* alpha-quartz silicon(IV) oxide (P3221), As–C defect pair (As(Si)–C(Si)), charge 0, spin 1/2, about C1 symmetry, nucleus: O with 1 Si at 1.62 Å and 1 As at 1.81 Å, 1.81 Å from the atom with the most spin: HSE06 (remark: this charge is never the stable one) isotropic ¹⁷O hyperfine constant A_iso -118 MHz, oxygen-17 anisotropic hyperfine constant b, defined by A∥ = a + 2b -35.2 MHz, oxygen-17 quadrupole coupling constant (QCC) -6.71 MHz, asymmetry of the EFG tensor 0.50, N↑ − N↓ in the atom's Voronoi cell 0.203 electrons, PAW-sphere s spin population of the atom 0.015 electrons
* HfO2 (Pca21), vacancy of Hf next to a vacancy of O, charge -3, spin 1/2, on the O site with 3 Hf at a mean 2.10 Å, about C1 symmetry, nucleus: O with 4 Hf at 2.12 to 2.24 Å, 2.24 Å from the atom with the most spin: PBEsol on HSE06 geometries (remark: the electron may be partly the host's own) isotropic ¹⁷O hyperfine constant A_iso -16.0 MHz, oxygen-17 anisotropic hyperfine constant b, defined by A∥ = a + 2b -1.32 MHz, oxygen-17 quadrupole coupling constant (QCC) -1.42 MHz, N↑ − N↓ in the atom's Voronoi cell 0.013 electrons